DFT results

According to r2SCAN, the complex formed by hydrogen in an interstitial position and hydrogen in an interstitial position (H$_{i}$–H$_{i}$) in zinc-blende Si$_{0.5}$Ge$_{0.5}$ (F-43m) (an ordered alloy, charge 0, C2v symmetry) has a hydrogen–hydrogen bond distance in the defect centre (cell of 64 sites, Brillouin zone sampled at one point) of 0.763 Å and a total spin moment m$_{spin}$ of 0 μB.

According to HSE06 at r2SCAN's lattice, the complex formed by hydrogen in an interstitial position and hydrogen in an interstitial position (H$_{i}$–H$_{i}$) in hafnon (hafnium orthosilicate) (q = 0, point group C2) has a H-H bond distance at the defect site of 0.734 Å.

At the HSE06 at r2SCAN's lattice level, the complex formed by hydrogen in an interstitial position and hydrogen in an interstitial position (H$_{i}$–H$_{i}$) in silicon (charge 0, nearly D2d symmetry) shows a hydrogen–hydrogen bond distance in the defect centre (cell of 64 sites, Brillouin zone sampled at one point) of 0.768 Å.

At the PBEsol at r2SCAN's lattice level, the complex formed by hydrogen in an interstitial position and hydrogen in an interstitial position (H$_{i}$–H$_{i}$) in gallium(III) arsenide (charge 0, Cs but nearly D2d symmetry) shows a hydrogen–hydrogen bond distance in the defect centre (cell of 64 sites, Brillouin zone sampled at one point) of 0.780 Å.

At the RPBE level, interstitial H next to interstitial H in h-BN (P63/mmc) (at the measured lattice, charge 0, nearly C2h symmetry) shows a H-H bond distance at the defect site of 0.736 Å.

According to PBEsol at r2SCAN's lattice, the complex formed by hydrogen in an interstitial position and hydrogen in an interstitial position (H$_{i}$–H$_{i}$) in disilicon dinitride oxide (Cmc2$_1$) (defect charge 0, Cs point symmetry) has a H-H bond distance at the defect site of 0.756 Å.

At the HSE06 at r2SCAN's lattice level, interstitial H next to interstitial H in β-Ga2O3 (C2/m) (charge 0, Cs symmetry) (remark: the structure may be metastable in r2SCAN) shows a H-H bond distance at the defect site of 0.739 Å.

At the HSE06 level, the complex formed by hydrogen in an interstitial position and hydrogen in an interstitial position (H$_{i}$–H$_{i}$) in germanium (expt. lattice, q = 0, sym. Cs) (remark: the cell may be too small) shows a hydrogen–hydrogen bond distance in the defect centre (cell of 64 sites, Brillouin zone sampled at one point) of 0.758 Å.